formula & symmetry & case & theory & remark & mean density of states in a window of roughly ±0.4 eV centred on EF [states/eV per atom] \\
\hline
CuTi2Sb3 & P-4m2 & - & SG4 & - & 0.731 \\
trigonal K2BiF6 & P-3m1, no. 164 & - & hybrid DFT (HSE06) & doubtful: the average over energy may be far from the value at the Fermi level itself, and can even change the other way & 0.270 \\
monoclinic ordered HfS1.25Te0.75 & Pm, no. 6 & uniaxial strain ε = -0.8% along [100] & DFT (LDA) & - & 0.157 \\
monoclinic AgBrCl & P2/m, no. 10 & - & r2SCAN+D3(BJ) & - & 0.644 \\